Calculated properties

According to DFT-PBEsol, an adsorbed Ru monomer on graphene (unreacted with the surface) (remark: the same calculation in r2SCAN+rVV10 missed its lab check) has an atomic binding energy to the surface, referenced to the atom in vacuum (positive if bound) of 2.33 eV.
At the r²SCAN molecular dynamics level, one impact of a neutral 50 eV Ar atom on clean Cu(111) surface (incident along the normal, aimed at a point 0.1 Å from the middle of the widest gap between the top atoms, on a line that passes 1.36 Å from Cu at the top and 1.47 Å from Cu at the top, slab at 0 K, depths below the host's highest atom, negative above it) (remark: one trajectory, not a mean) shows a kinetic energy (KE) of the substrate atoms at a simulation time of 393.1 fs of 6.42 eV.